{"formula": "K2HfBr6", "sg": "Fm-3m", "xc": "r2SCAN+rVV10", "total magnetic moment per atom [μB/atom]": 0.0}
{"formula": "LaPr3Co8P8", "sg": "P4/mmm", "xc": "r2SCAN", "K_0 [GPa]": 114}
{"formula": "Ba3TiO5", "sg": "I4/mcm", "case": "(101) surface", "xc": "band alignment in G0W0 (on r2SCAN's bands)", "remark": "about 2.0 eV less on a face of like energy", "IP (G0W0, most stable surface) [eV]": 5.44, "G0W0 electron affinity of the most stable surface [eV]": 0.70}
{"formula": "Bi2Sn4Se7", "sg": "C2/m", "experiment": "Bi2Sn4Se7 (cubic, Fm-3m): density = 6.581 g/cm³ (calculated from X-ray cell)", "xc": "r2SCAN+rVV10", "calculated density [g cm⁻³]": 6.49, "decomposition energy (negative if stable) [meV/atom]": 58, "crystal binding energy relative to isolated atoms [eV atom⁻¹]": 3.32, "density of states at the Fermi energy [per eV per atom]": 0.06}
{"formula": "As2Te2S", "sg": "R-3m", "xc": "rev-vdW-DF2", "calculated density [g cm⁻³]": 5.66, "decomposition energy (negative if stable) [meV/atom]": -3}
{"formula": "Mg2In2Te5", "sg": "P-3m1", "xc": "r2SCANh", "theoretical direct band gap [eV]": 1.31, "theoretical band gap with SOC [eV]": 1.06, "calculated density [g cm⁻³]": 5.11, "decomposition energy (negative if stable) [meV/atom]": 33}
{"formula": "YInTe3", "sg": "R3m", "xc": "r2SCAN", "theoretical band gap [eV]": 0.7}
{"formula": "HfSi", "sg": "Cmcm", "xc": "r2SCAN", "elongation of the equilibrium crystal habit": 1.14, "ECS flatness": 1.03, "area fraction of the dominant facet family in the Wulff shape [%]": 72, "Wulff-averaged surface energy [J/m2]": 1.692, "nanoparticle formation energy (size 5 nm) [eV atom⁻¹]": -0.614, "sphericity of the equilibrium crystal shape": 0.89}
{"formula": "Ag2CdZn3Ga2S8", "sg": "P1", "xc": "r2SCANh", "ε(0)": 8}
{"formula": "La2Ni3Zn", "sg": "R-3m", "xc": "r2SCAN", "K_0 [GPa]": 91}
{"formula": "CdZn2S3", "sg": "Cmc21", "xc": "DD-RSH-CAM with spin-orbit coupling", "theoretical band gap [eV]": 3.6}
{"formula": "CaMn4Si5O15", "sg": "P-1", "xc": "r2SCAN+U", "shear modulus μ [GPa]": 50, "elastic modulus (E) [GPa]": 130}
{"formula": "V3GaC2", "sg": "P63/mmc", "xc": "r2SCAN", "elongation of the equilibrium crystal habit": 1.26, "ECS flatness": 1, "area fraction of the dominant facet family in the Wulff shape [%]": 44, "Wulff-averaged surface energy [J/m2]": 2.252, "nanoparticle formation energy (size 5 nm) [eV atom⁻¹]": -0.404, "sphericity of the equilibrium crystal shape": 0.92}
{"formula": "Hg2SnSiP4", "sg": "I-4", "xc": "HSE06", "theoretical direct band gap [eV]": 1.17}
{"formula": "Y2Si3O3N4", "sg": "P21", "xc": "r2SCAN+rVV10", "calculated density [g cm⁻³]": 4.31, "decomposition energy (negative if stable) [meV/atom]": -4, "crystal binding energy relative to isolated atoms [eV atom⁻¹]": 6.66}
{"formula": "Ag3In2(11-20) surface", "sg": "P-3m1", "xc": "r2SCAN", "specific surface energy [J/m2]": 0.8}